First-principles data

[r2SCAN+rVV10] a shorted capacitor of polar (Pca21) ZrO2 (001) between W(110) electrodes, 8 cation planes thick, bcc W strained to fit the film, abrupt single-domain model, polarization counted from cubic fluorite, with 1/2 H added for each outermost cation at its top interface, polarized away from the top interface, at the interface that the polarization points toward (remark: not checked against measurements): density of atomic contacts across the interface between film-side O and electrode-side W = 8.8 per nm², minimum distance between O in the film and W in the electrode = 2.01 Å, average contact length d_avg from oxygen in the film to tungsten in the electrode = 2.08 Å, density of atomic contacts across the interface between film-side Zr and electrode-side W = 28.8 per nm², minimum distance between Zr in the film and W in the electrode = 2.84 Å, average contact length d_avg from zirconium in the film to tungsten in the electrode = 3.26 Å